DFT results

the reaction TiI4* + SiH3* → TiI3* + SiH3I* on Si-terminated TiSi(210) (axes b < c < a) by harmonic transition-state theory on rev-vdW-DF2 (remark: this method missed its lab check on barriers; close to its periodic image, so may depend on the cell's size) → log10(k_f/s⁻¹) at 200 °C, per site at unit coverages 8.4, log10(k_f/s⁻¹) at 300 °C, per site at unit coverages 9.2, log10(k_f/s⁻¹) at 400 °C, per site at unit coverages 9.8, log10(k_rev/s⁻¹) at 300 °C, per site at unit coverages 8.5
CH2CCHCHCHCHCHCH* → CHCHCHCHCHCHCCH* + H* on the Al-terminated θ-CuAl2(001) surface by harmonic transition-state theory on rev-vdW-DF2 (remark: this method missed its lab check on barriers) → log10 k_fwd (s⁻¹) at 200 °C -4.0, log10 k_fwd (s⁻¹) at 300 °C -1.0, log10 k_fwd (s⁻¹) at 400 °C 1.1, log10(k_rev/s⁻¹) at 300 °C, per site at unit coverages 1.4
bond scission of adsorbed OC(O)C(O)CC(O)O that gives OC(O)CC(O)CO* and O* on copper (111) by rev-vdW-DF2 (remark: a lower path, on which other bonds change too, may exist) → C-O bond length in the transition state (breaking bond) 2.28 Å, ν_imag of the transition state (magnitude, slab frozen) 181 cm⁻¹, net charge on the adsorbate at the saddle point (Bader partitioning) -2.11 e, ZPE correction to E_a,fwd -0.05 eV
clean CoSi2(111) surface with Si–Co–Si trilayer termination, surface Co atom (bonded to 7 Si, and to I of the adsorbate; 0.5 Å below the adsorbate-free surface's top heavy atom) beside reacted HI (split into I (on Co and Si) and H (on Co)), adsorption density 0.91 nm⁻² by r2SCAN+rVV10 (remark: other products may be lower) → minimum Co–Si bond length 2.29 Å, max. Co-Si bond distance 2.36 Å, d(Co–I_ads) 2.63 Å
the gas-phase dissociation InCl2I → InClI + Cl by CCSD(T)//ωB97X-D3(BJ) (remark: not checked against measurements) → D_0 3.64 eV
a free-standing (111) film of 5 cation layers cut from monoclinic (P21/c) HfO2, 1×2 cell, bare by r2SCAN+rVV10 (remark: the same calculation in HSE06 missed its lab check; the k-mesh can miss a band edge) → ionisation potential from the bulk valence band maximum averaged over the two faces 7.37 eV
the aqueous reaction HF + H6O10Si6 (SMILES O[Si]12O[SiH]3O[SiH]4O[SiH](O3)O[SiH](O[SiH](O4)O1)O2) → H7FO10Si6 (SMILES O[SiH]1O[SiH]2O[SiH](O1)O[SiH]1O[SiH](O2)O[Si](O)(F)O1), undissociated molecules at 1 mol/L in pure water, no explicit solvent by r2SCAN-D4/SMD//B3LYP-D4 (remark: checked against only a few measurements; the continuum hydrates HF too weakly) → reaction Gibbs energy Δ_rG at 25 °C -22.1 kJ/mol
Al3Sc [Pm-3m], randomly placed interstitial C atoms, 12.0 per 100 lattice sites by GGA-PBEsol → smallest nearest-neighbour separation between carbon atoms 2.94 Å, minimum C–Sc nearest-neighbor distance 2.13 Å, minimum C–Al nearest-neighbor distance 1.99 Å, smallest nearest-neighbour separation between scandium atoms 3.75 Å, minimum Sc–Al nearest-neighbor distance 2.77 Å, smallest nearest-neighbour separation between aluminum atoms 2.78 Å
Mg-doped wurtzite ZnO with Mg on 33.3% of cation sites, (0001) film, equibiaxial strain +1%, one SQS realization, cell contents Zn32Mg16O48 by r²SCAN (remark: the same calculation in r2SCAN+rVV10 missed its lab check) → electronic dielectric constant in the basal plane 3.65, optical dielectric constant along the c-axis 3.70
Ge [P63/mmc], Si on Ge's site at the I3 (T2) stacking fault on (0001), charge 0 by PBEsol on rescaled r2SCAN geometries (VASP) (remark: not checked against measurements) → segregation energy at the site closest to the fault plane (negative = bound) 0.009 eV, E_seg at the most stable site near the fault, negative for binding -0.009 eV
gas-phase reaction Ta(N(CH3)2)5 → Ta(CH3NCH2)(N(CH3)2)3 + HN(CH3)2 by r2SCAN+rVV10//PBE0-D3(BJ) (remark: not checked against measurements) → enthalpy of reaction at 298 K 107.1 kJ/mol
ordered Ga0.125Al0.875N [No. 8], H interstitial defect (H_i), ordered alloy by r2SCAN with HSE06 band edges (remark: a lower state may be missing) → highest stable charge state 1 e, lower end of the stable charge-state range -1 e
bare α-quartz SiO2(0001), closed by siloxane bridges, etch step (*O)4Si + HF(g) → (*O)3SiF + *OH (HF breaking the Si-O back bond), lateral cell area of 1.44 nm² by ωB97M-V//r2SCAN+rVV10 with a CCSD(T) cluster correction (remark: r2SCAN+rVV10 missed its lab check on barriers; a higher saddle may lie on the way) → activation energy from the adsorbed state 1.92 eV, transition state energy with respect to the separated reactants 1.70 eV, reverse barrier from an intermediate 0.56 eV
P-4m2 phase of Si3Ge with gallium substituted for 6.25% of its germanium atoms (7.5×10²⁰ dopants per cm³), ordered alloy supercell, periodic charge-neutral doping, pristine r2SCAN lattice constants, SOC not included by r²SCAN (remark: not checked against measurements) → free-hole-to-acceptor ratio p/N_A 1
Al vacancy on Al/Ta-terminated D022 Al3Ta(112), without surface reconstruction by PBEsol + transition-state theory with r2SCAN vibrations (remark: the same calculation in r2SCAN missed its lab check on pure metals' adatoms; its lowest form is Ta vacancy plus Ta on Al's site) → log10[D_d (cm²/s)] across [11-1] at T = 300 °C -17.2, log10 surface mass diffusivity δD [cm³/s], stoichiometric crystal, across [11-1], 100 °C -48.7, log10 surface mass diffusivity δD [cm³/s], stoichiometric crystal, across [11-1], 300 °C -34.8, log10 surface mass diffusivity δD [cm³/s], stoichiometric crystal, across [11-1], 400 °C -30.9
cyclic C(CHC)CHCHCHCHCH adsorbed on the Ru(0001) surface by rev-vdW-DF2 (remark: this method missed its lab check) → reaction energy of formation from gaseous CH4 and gaseous H2 5.90 eV